Bi2Sb4Se4Te5 (space group Cm), ultrathin sheet, 1 layer
functional: HSE06+D3(BJ)
remark: doubtful
electron affinity (EA): 4.42 eV